DFT results

Re2TaTi (#47) was studied in PBEsol, where its formation enthalpy equals -0.27 eV per atom.

Within BEEF-vdW, Rh3Ru (#187) is found to have a formation enthalpy of 0.02 eV per atom.

Within HSE06, Ag2La4O (#139) is found to have a formation enthalpy of -0.94 eV per atom.

AgCs4O2RbTe (#123) was studied in PBEsol, where its formation enthalpy equals -1.00 eV per atom.

PbZn3SeTe3 (Pmm2) was studied in HSE06, where its formation enthalpy equals -0.52 eV per atom.

Ra2LaPO6 (Fm-3m) was studied in PBEsol, where its formation enthalpy equals -2.76 eV per atom.

Ta2SbAsO10 (P-4) was studied in LDA (remark: doubtful: it includes the strain energy of another functional's geometry), where its formation enthalpy equals -2.29 eV per atom.

Within RPA@r²SCAN, BrSbSe (#160) (remark: doubtful: it includes the strain energy of another functional's geometry) is found to have a formation enthalpy of -0.46 eV per atom.

FPtSr (#166) was studied in OFR2 (remark: doubtful: it includes the strain energy of another functional's geometry), where its formation enthalpy equals -2.25 eV per atom.

CrMoS8Sn2 (#156) was studied in r²SCAN+rVV10 (remark: not the ground state), where its formation enthalpy equals -0.50 eV per atom.

Within PBEsol, AuPdZr4 (#97) is found to have a formation enthalpy of -0.46 eV per atom.

Within r²SCAN+rVV10, Ga2N3ScZr6 (#12) is found to have a formation enthalpy of -1.15 eV per atom.

Within PET-OMat-S (machine-learned potential), ordered In0.5Al0.5As0.5Sb0.5 (#160) is found to have a formation enthalpy of -0.18 eV per atom.

CuIrMgSc (#216) was studied in revTPSS, where its formation enthalpy equals -0.42 eV per atom.

Within r2SCAN, Mg2Zn2STeSe2 (Pmm2) is found to have a formation enthalpy of -1.07 eV per atom.

Within TPSS, MgTiZn2 (#225) is found to have a formation enthalpy of -0.09 eV per atom.

Within r2SCAN, Hg4Mg2SSe5 (#8) is found to have a formation enthalpy of -0.66 eV per atom.

Within PET-OMat-S (machine-learned potential), Ag2MgSi2Sr (#164) is found to have a formation enthalpy of -0.21 eV per atom.

Within LDA, GaLuO3 (#155) is found to have a formation enthalpy of -2.93 eV per atom.

Within RPA@r²SCAN, T2-MgAl2C2 (P-3m1) is found to have a formation enthalpy of -0.26 eV per atom.

CHfSbZr (#186) was studied in PBEsol, where its formation enthalpy equals -0.86 eV per atom.

Within PET-MAD-S 1.6 (machine-learned potential), Cs4AuCuAs2 (C2/m) is found to have a formation enthalpy of -0.52 eV per atom.

Al4Ir3Pt (#47) was studied in PET-OMat-S (machine-learned potential), where its formation enthalpy equals -0.93 eV per atom.

Within TM, K2MgS4Sn (#121) is found to have a formation enthalpy of -1.18 eV per atom.